[PBEsol on HSE06 geometries] ordered Hf0.5Zr0.5O2 (Pc), nitrogen at the oxygen position adjacent to silicon at the hafnium position, polar orthorhombic phase, Hf and Zr in alternate (001) planes, charge 0, spin 1/2, on the O site with 2 Hf and 1 Zr at a mean 2.11 Å, about C1 symmetry, nucleus: Zr with 6 O at 2.11 to 2.31 Å and 1 N at 2.32 Å, 2.32 Å from the atom with the most spin (remark: this charge is never the stable one): e²qQ/h (⁹¹Zr) = -30.0 MHz, atomic spin population (Voronoi partitioning) = -0.005 electrons